CsNaPdTe2 [Cmc21] by HSE06 -> calculated direct band gap 1.89 eV
Cd2AlAsS2 [#160] by HSE06 -> calculated direct band gap 1.56 eV